r²SCAN run on K3EuP2O8 (P21/m), temp. 300 K finished: 50% thermal conductivity accumulation frequency = 52 cm^-1, 90% thermal conductivity accumulation frequency = 180 cm^-1